YCu4Zn2 (space group I4/mmm), under biaxial strain of +0.75% in the (001) plane by r2SCAN+SOC → average DOS within approximately ±0.2 eV of the Fermi level 0.450 states/eV per atom, total energy per atom referenced to zero strain 1.177 meV atom⁻¹, mean in-plane stress σ∥ (positive = tensile) 1.708 GPa